DFT results

antiparallel bilayer of GaSe-type InS on ZrSe2 midway between AbC AccA and AbC BaaB stacking, sites labeled bottom to top, uppercase for anions and lowercase for cations, strained to the same lattice parameter by HSE06-D3(BJ) on r2SCAN+rVV10 geometries (remark: not checked against measurements; sensitive to the layer spacing, which this method didn't relax) -> energy relative to AbC AccA stacking 29.69 meV per unit cell
tetragonal F₂Mg, interstitial Fe (Feᵢ), μi = μi(pure element) for every species by HSE06 hybrid DFT (remark: a lower state may be missing; the guest may have taken a host atom's site; a hybrid suits this metal reservoir poorly; not checked against measurements) -> formation energy with Fermi level at valence band top (charge -1) 15.13 eV
clean (111) surface of platinum, C atom (in C2H6In; bonded to 3 H and In; one of 2 alike) of the adsorbed product of the step InMe3 → InMe2* + Me*, adsorbate coverage of 0.94 per nm² by r2SCAN on r2SCAN+rVV10 geometries (remark: the program warned about the relaxation's electronic state; the product may have lower forms) -> Bader charge of C (ground state) -0.41 e, Bader charge of C (with the core hole, counting its charge) -1.21 e, adsorbate's gain of Bader electrons with the core hole (which overstates the charge transfer) 0.52
surface reaction CH₃CH(CH₃)OH_ads → CH₃CH(CH₃)O_ads + H_ads on Rh(111) with 3.0 × 10¹⁴ cm⁻² of preadsorbed CH₂CHCH₂, 1.01 nm² surface supercell by harmonic transition-state theory on optB88-vdW//rev-vdW-DF2 (remark: the same calculation in rev-vdW-DF2 missed its lab check on clean surfaces' barriers; any barrier to entering the layer is left out; may be too fast, as any rise to the separated fragments isn't counted) -> log10 of the reaction probability per collision from the gas (300 °C, if the layer doesn't block it) -3.0
a-InGaZnO (In:Ga:Zn = 1:4:1), O atom (bonded to 1 In, 1 Ga and 1 Zn; 3.48 Å from the defect) at an O vacancy (charge 0; the missing O was bonded to 1 In, 1 Ga and 1 Zn; nearest metals In at 2.3 Å, Zn at 2.3 Å, Ga at 2.6 Å, Ga at 2.6 Å and Zn at 3.2 Å) by LAK on r2SCAN geometries (remark: such values missed their lab check; a learned potential made the glass; it may ionize in a larger cell; includes a lasting rearrangement of the glass) -> quadrupole coupling C_Q of ¹⁷O 3.94 MHz
6-layer MoS₂ stacked AbA BcB AbA BcB CaC BcB from bottom to top, stacking listed bottom to top, anions in uppercase by DFT-LDA (remark: not checked against measurements; the LDA lacks long-range dispersion) -> interlayer binding energy (per interface) 12.56 meV/Å²
ZrN(100)-supported Ta_4 cluster (bare support), most stable configuration found, no reaction with the surface by DFT (PBEsol) (remark: the same calculation in r2SCAN+rVV10 missed its lab check) -> binding energy per atom against isolated adatoms (positive if bound) 1.92 eV, energy to detach one atom as an isolated adatom 3.63 eV, energy per atom relative to the bulk metal 1.73 eV, binding energy per atom against free atoms (positive if bound) 7.21 eV, energy to split into adsorbed clusters of 2 and 2 atoms 2.94 eV
low-cristobalite SiO₂(101) (single-silanol coverage: 4.9 nm⁻²), band of the Mo-O stretch of O bonded to Mo (one mode per cell) at the reacting site after the step O-MoOCl3* + NH3 → O-MoOCl2(NH2)* + HCl (earlier: MoOCl4 binds at O-H and loses Cl as HCl), 1.6 nm² supercell by DFT (PBEsol) (remark: the product may have lower forms) -> mean length of the stretching bonds 1.657 Å
N2O adsorbed on chlorinated monoclinic HfO2(-111), with 2.3 terminal Cl and 6.9 bridging Cl per nm², coverage 0.76 per nm², intact by r2SCAN+rVV10 -> deformation energy of the surface 0.00 eV, deformation energy of the adsorbate 0.00 eV, interaction energy of the deformed adsorbate and surface -0.23 eV, nonlocal dispersion term of the adsorption energy -0.13 eV, zero-point energy change on adsorption 0.02 eV, highest harmonic wavenumber of the adsorbate 2344 cm-1
a-InGaZnO (In:Ga:Zn = 2:3:1), O atom (bonded to 1 Ga and 2 Zn; to 1 Ga and 3 Zn without the defect; 3.34 Å from the defect) at an O vacancy (charge +2; the missing O was bonded to 1 In and 2 Ga; nearest metals Ga at 2.4 Å, In at 2.5 Å, Ga at 3.4 Å, In at 3.4 Å and Ga at 3.4 Å) by r2SCAN meta-GGA (remark: such values missed their lab check; a learned potential made the glass; includes a lasting rearrangement of the glass) -> quadrupole coupling C_Q of ¹⁷O 5.14 MHz, field-gradient asymmetry η 0.34
the aqueous oxidation of the Si-Ge bond of Si(GeH3)(OH)2-GeH3 (a cluster model of SiGe) by H2O2, 2 further explicit waters, etchant at 1 mol/L, multistep oxidation by LC-ωPBE-D3(BJ)/SMD//B3LYP-D4 (remark: this method missed its lab check; the change with temperature is unreliable; a lower path may exist; ωB97M-V's barriers for Ge and SiGe are far above those from measured etch rates) -> log10 of the Eyring rate per bond in s⁻¹ (80 °C, 1 mol/L of etchant) -4.3
SiH₃CH₃* → CH₃* + SiH₃* on the Ni/Si-terminated NiSi(010) surface (b < a < c) by RPBE//rev-vdW-DF2 -> activation barrier from the adsorbed reactant 1.10 eV, energy of the transition state relative to the gas-phase reactant 0.92 eV
interstitial Ag atom in phosphosilicate glass with P/Si ratio 1/8, net charge +1, mean of the cells by HSE06 on r2SCAN geometries (remark: not checked against measurements; the glass is a bond-switching model) -> barrier to migrate 10 Å from its lowest site 1.05 eV
wurtzite GaN [P6₃mc, #186], Li–Sc defect pair (Li_Ga–Sc_Ga), charge -1, spin 1/2, about C1 symmetry, nucleus: Ga with 4 N at 1.94 to 1.95 Å, 3.51 Å from the atom with the most spin by HSE06 hybrid DFT (remark: the isotropic part lacks core polarization) -> isotropic ⁶⁹Ga hyperfine coupling a -9.84 MHz, axial ⁶⁹Ga hyperfine coupling b (A∥ = a + 2b) 0.47 MHz
dissociation of adsorbed SiH₄ into adsorbed SiH₃ and adsorbed H on the Si-terminated (011) surface of IrSi (b < a < c setting) precovered with 8.9 Cl per nm², 1.57 nm² surface supercell by rev-vdW-DF2 (remark: this method missed its lab check on clean surfaces' barriers; any barrier to entering the layer is left out) -> energy of the transition state relative to the gas-phase reactant 0.17 eV
reconstructed clean C54-TiSi₂(001) after adsorption of 15.3 Br per nm², reaction 1/2 Br2(g) → Br(surface), surface unit cell of 1.57 nm² by RPBE//r2SCAN+rVV10 (remark: not checked against measurements; a lower structure may exist; a rebuilt layer, which a real surface needn't reach; r2SCAN+rVV10's magnetism here may be an artefact) -> mean reaction energy (from zero up to this coverage) -1.11 eV, mean reaction energy (from 11.5 per nm² up to this coverage) -0.62 eV
bixbyite In2O3 [Ia-3], Co on In's site, charge -1, spin 3/2, on the In site with 6 O at a mean 2.19 Å, about C2 symmetry, nucleus: In with 6 O at 2.15 to 2.24 Å, 3.32 Å from the atom with the most spin, mean of 2 alike by PBEsol on HSE06 geometries (remark: rough, as it's sensitive to the k-mesh; the isotropic part lacks core polarization) -> isotropic ¹¹⁵In hyperfine coupling a -0.50 MHz, axial ¹¹⁵In hyperfine coupling b (A∥ = a + 2b) 0.39 MHz
fcc Cu Σ5(210)[001] symmetric tilt grain boundary with substitutional Al, 1 Al atom per 0.14 nm² of GB, loaded normal to the GB at 0 K, lateral dimensions fixed, 30-site bicrystal, minimum width 3.6 Å, GB spacing 12 Å, strain relative to the clean bicrystal length, tension positive by RPBE (remark: not fully relaxed) -> normal stress (at 24% strain) 10.1 GPa
hydroxyl-covered (0001) face of alpha-Al₂O₃ with 15.3 bridged OH groups/nm², band of the Al-O stretch of OH bonded to two Al and Ru (one mode per cell) at the reacting site after the step O-H* + RuCp2 → O-Ru(C5H5)* + CpH, 1.4 nm² supercell by DFT (PBEsol) (remark: not checked against measurements; the product may have lower forms; less sure, as it couples to atoms that were held; rough, from few k-points) -> infrared intensity (per cell, summed over both in-plane directions) 180 km/mol
antipolar orthorhombic (Pbca) HfO₂ co-doped with 6.25 cat.% Sc and 3.12 cat.% W, σ = 0, single SQS configuration, Hf₂₉Sc₂WO₆₄ by HSE06 on r2SCAN+rVV10 geometries (remark: not checked against measurements) -> energy relative to the polar Pca21 phase -10.3 meV per formula unit
anatase-phase TiO₂ with 1 Ti replaced by In and 1 O replaced by Cl in a cell of 16 formula units, lowest-energy configuration found, zero stress, space group Pm, axes of the ideal anatase cell with a ≤ b by r2SCAN+rVV10 (remark: this method missed its lab check; the cell is polar, so this may be a frozen ferroelectric's response) -> soft-mode frequency along a 57 cm-1, soft-mode frequency along b 50 cm-1, soft-mode frequency along c 312 cm-1, soft-mode share of the ionic permittivity along a 0.26, soft-mode share of the ionic permittivity along b 0.15, soft-mode share of the ionic permittivity along c 0.15
amorphous oxide of In and Zn in the atomic ratio 1:2, In atom (bonded to 5 O; 2.12 Å from the defect) at an O vacancy (charge +2; the missing O was bonded to 2 In and 1 Zn; nearest metals In at 2.1 Å, Zn at 2.2 Å, In at 2.3 Å, Zn at 2.6 Å and Zn at 3.2 Å) by r2SCAN meta-GGA (remark: not checked against measurements; a learned potential made the glass; without the cell's charged background, about 0.2 eV higher per unit of positive charge; with the core hole its sign may differ) -> initial-state In 1s binding-energy shift (relative to its element's mean in the defect-free film) 0.36 eV, initial-state In 1s binding-energy shift (relative to the same atom without the defect) 0.38 eV
SiH(CH₃)₃(a) → SiH(CH₃)₂(a) + CH₃(a) on oxygen-precovered ruthenium (0001) at 9.8 O nm⁻², 1.02 nm² surface supercell by rev-vdW-DF2 (remark: this method missed its lab check on clean surfaces' barriers; the barrier may be too high, as the path starts above the reactants' lowest state; the layer rearranges into a higher form than its reference, and a lower one may exist; any barrier to entering the layer is left out; DFT didn't follow the whole path) -> energy of the transition state relative to the gas-phase reactant 0.18 eV
2HF-mediated cleavage of the Si–N bond in the SiO_xN_y cluster Si(OSiH₃)₃–NHSiH₃ in aqueous solution, explicit solvation by 3 extra waters, 1 molar etchant in preassociated form, associative channel by LC-ωPBE-D3(BJ)/SMD//B3LYP-D4 (remark: this method missed its lab check; ωB97M-V's Si-N barriers are far below those from measured etch rates) -> Gibbs energy barrier at 25 °C (largest rise from the reactants or any minimum reached first) 49.0 kJ/mol, log10 of the Eyring rate per bond in s⁻¹ (25 °C, 1 mol/L of preassociated etchant) 4.2